DFT results

YInS2 in R-3m (on the lattice of YInSe2) was studied in HSE, where its computed VBM–CBM gap equals 1.7 eV.
Within HSE, Al5NiPd4 in P4/mmm, No. 123 (keeping the NiCu4Al5 lattice) is found to have a computed VBM–CBM gap of 0.0 eV.